Calculated properties

r²SCAN+rVV10 predicts that KTlAgI3 (space group P21/m) has an average QTAIM atomic volume of K of 21.9 Å³, an average QTAIM atomic volume of Tl of 32.9 Å³, an average QTAIM atomic volume of Ag of 22.7 Å³ and an average QTAIM atomic volume of I of 50.1 Å³.

r²SCAN predicts that Ca2Ag4Al3 (space group Cmce) has an average QTAIM atomic volume of Ca of 14.3 Å³, an average QTAIM atomic volume of Ag of 26.7 Å³ and an average QTAIM atomic volume of Al of 15.3 Å³.

r²SCAN gives Pd2RhTe2 (space group Ibam) an average QTAIM atomic volume of Pd of 18.1 Å³, an average QTAIM atomic volume of Rh of 16.3 Å³ and an average QTAIM atomic volume of Te of 22.5 Å³.

r²SCAN gives Hf2MnCo (space group Fm-3m) an average QTAIM atomic volume of Hf of 14.1 Å³, an average QTAIM atomic volume of Mn of 17.0 Å³ and an average QTAIM atomic volume of Co of 17.0 Å³.